First-principles data

At the AM05 level, Ba$_2$CaV$_2$O$_8$ (R$\bar{3}$m) (remark: doubtful: it includes the strain energy of another functional's geometry) shows a ΔE$_f$ of -2.80 eV/atom. At the OFR2 level, Y$_2$Co$_4$SiGeAs$_2$ (Amm2) shows a net magnetic moment μ of 0.26 μB per atom. According to r²SCAN+rVV10, Mn$_2$PtNi$_9$ (P$\bar{3}$m1) has a DOS near E$_F$ (about ±0.4 eV) of 0.791 states/eV per atom, a spin polarisation in the vicinity of the Fermi level of -55.63 % and a maximum atom-resolved spin moment of 3.727 Bohr magnetons. At the GFN1-xTB (tight binding) level, In$_2$Ga$_2$As$_3$Sb (P3m1) (-0.5% biaxial strain parallel to (0001)) shows a cell volume per atom of 26.4 Å³/atom. According to PET-OMat-S (machine-learned potential), TlPd$_5$As (P4/mmm) (constrained to the CdPd$_5$As lattice) has a softest optical mode frequency at q = 0 (negative if unstable) of 82.13 1/cm. At the LDA level, ZnAlPSe (R3m) shows a hole conductivity effective mass (directional harmonic mean) of 0.295 m_e. At the r²SCAN+rVV10 level, NiCu$_2$In$_4$ (R$\bar{3}$m) shows a calculated E$_g$ of 0.00 eV. At the HSE06+BSE level, Sr2GeO4 (P21/m) (at 2 GPa) shows a refractive index at λ = 589 nm from the Bethe–Salpeter equation of 1.888. At the optB88-vdW level, Ru$_2$PtAg (Pmmm) shows a ΔE$_f$ of 0.37 eV/atom. According to r²SCAN, L21 TiCu$_2$Al (ε_[110] = +3%, uniaxial) (remark: without LO-TO splitting) has a maximum zone-center phonon frequency (no LO-TO splitting) of 310 1/cm. According to LDA, Al4PAsSb2 (P-4m2) (remark: without LO-TO splitting) has a maximum zone-center phonon frequency (no LO-TO splitting) of 397 1/cm. According to HSE06, Fe$_2$Co$_4$AlGaC$_2$ (I4/mmm) has a DOS near E$_F$ (about ±0.4 eV) of 0.204 states/eV per atom, a spin polarisation in the vicinity of the Fermi level of 17.37 % and a maximum atom-resolved spin moment of 2.557 Bohr magnetons.